{"formula": "TiN (titanium nitride)", "sg": "Fm-3m, no. 225", "case": "under uniaxial tension along [110], all other stress components relaxed", "xc": "DFT (r2SCAN)", "volume change (at 1% tensile strain) [%]": 0.5, "volume change (at 2.5% tensile strain) [%]": 1.4, "volume change (at 5% tensile strain) [%]": 2.7, "volume change (at 7.5% tensile strain) [%]": 4.1, "volume change (at 10% tensile strain) [%]": 5.4, "volume change (at 12.5% tensile strain) [%]": 6.8}
{"formula": "SiO2 (silica)", "sg": "P3121, no. 152", "case": "α-quartz structure, uniaxial tension along [0001], all other stress components relaxed", "xc": "DFT (r2SCAN)", "volume change (at 13.8% tensile strain) [%]": 10.0, "volume change (at 15% tensile strain) [%]": 10.1, "volume change (at 17.5% tensile strain) [%]": 10.3, "volume change (at 20% tensile strain) [%]": 10.4, "volume change (at 22.5% tensile strain) [%]": 10.6, "volume change (at 25% tensile strain) [%]": 10.9}
{"formula": "InAs (indium arsenide)", "sg": "F-43m, no. 216", "case": "under uniaxial tension along [100], all other stress components relaxed", "xc": "DFT (r2SCAN)", "volume change (at 1% tensile strain) [%]": 0.3, "volume change (at 2.5% tensile strain) [%]": 0.7, "volume change (at 5% tensile strain) [%]": 1.6, "volume change (at 7.5% tensile strain) [%]": 2.4, "volume change (at 10% tensile strain) [%]": 3.4, "volume change (at 12.5% tensile strain) [%]": 4.4}
{"formula": "BaTiO3 (barium titanate)", "sg": "P4mm, no. 99", "case": "tetragonal perovskite structure, in tension along [100], other stresses relaxed", "xc": "DFT (r2SCAN)", "remark": "in r2SCAN the structure is unstable, or nearly so, even before it's strained", "volume change (at 15% tensile strain) [%]": 7.1, "volume change (at 17.5% tensile strain) [%]": 8.6, "volume change (at 20% tensile strain) [%]": 10.2, "volume change (at 22.5% tensile strain) [%]": 11.9, "volume change (at 25% tensile strain) [%]": 13.6, "volume change (at 27.5% tensile strain) [%]": 15.3}
{"formula": "Ir (iridium)", "sg": "Fm-3m, no. 225", "case": "(111)[11-2] shear with a fixed superimposed hydrostatic pressure of 8 GPa, other stresses relaxed to their hydrostatic values, stress and strain in excess of the hydrostatic preload", "xc": "DFT (r2SCAN)", "volume change (at 1.4% shear strain) [%]": 0.0, "volume change (at 3.5% shear strain) [%]": 0.1, "volume change (at 7% shear strain) [%]": 0.3, "volume change (at 10.5% shear strain) [%]": 0.6}
{"formula": "CoSi2 (cobalt disilicide)", "sg": "Fm-3m, no. 225", "case": "fluorite-type structure, under a constant hydrostatic pressure of 4 GPa, in shear on (001) along [110], other stresses relaxed, stress and strain counted from the hydrostatic state", "xc": "DFT (r2SCAN)", "volume change (at 1.4% shear strain) [%]": 0.0, "volume change (at 3.5% shear strain) [%]": 0.0, "volume change (at 7% shear strain) [%]": 0.1, "volume change (at 10.5% shear strain) [%]": 0.2}
{"formula": "HfO2 (hafnium oxide)", "sg": "P21/c, no. 14", "case": "monoclinic baddeleyite, a < b < c, β = 100°, under (010) biaxial tension with equal in-plane strains and zero out-of-plane normal stress", "xc": "DFT (r2SCAN)", "volume change (at 0.8% biaxial strain) [%]": 0.9, "volume change (at 2% biaxial strain) [%]": 2.2, "volume change (at 3% biaxial strain) [%]": 3.4, "volume change (at 4% biaxial strain) [%]": 4.6}
{"formula": "NiAl (nickel monoaluminide)", "sg": "Pm-3m, no. 221", "case": "under equibiaxial tensile strain in the (111) plane, relaxed along the normal", "xc": "DFT (r2SCAN)", "remark": "past the first instability in r2SCAN", "volume change (at 22% biaxial strain) [%]": 41.5, "volume change (at 24% biaxial strain) [%]": 45.7}